{"compound": "W4TeSe7", "system": "sheet", "method": "Stillinger-Weber (force field)", "remark": "doubtful: the cell and its end members may not have kept one structure", "mixing enthalpy ΔH_mix with respect to WTe2 and WSe2 in the same 2D structure [meV per atom]": 11.39}
{"compound": "W3Te2Se4", "system": "sheet", "method": "DFT (PBEsol)", "remark": "doubtful: the cell and its end members may not have kept one structure", "mixing enthalpy ΔH_mix with respect to WTe2 and WSe2 in the same 2D structure [meV per atom]": 8.645}